First-principles data

According to DFT (r2SCAN), SiO2 (Cc) (+1.5% shear strain between [010] and [001]) has a m_e* of 0.55 m_0. As measured, SiO2 (amorphous) has an electron mass of 0.5 m_e (film, tunnelling effective mass, thermally grown thin oxide, Fowler-Nordheim tunnelling).